Simulation summary

Within PBEsol at r2SCAN's lattice, an aluminum-on-scandium substitution in cubic O3Sc2 (Ia-3) (net charge -1, near-S6 geometry, strictly C1) is found to have a mean Al–O distance (defect Al to 5 O neighbours) of 1.970 angstrom.